DFT results

PBEsol predicts that B7NP6 (I-4m2) has a formation enthalpy of -0.37 eV/atom.

rVV10 gives TiMoReSe6 (P3m1) a formation enthalpy of -0.53 eV/atom.

BEEF-vdW predicts that CrPt4CoP (P4/mmm) (remark: doubtful) has a formation enthalpy of -0.21 eV/atom.

r2SCAN+rVV10 predicts that Si2S3 (P-31m) has a formation enthalpy of -0.43 eV/atom.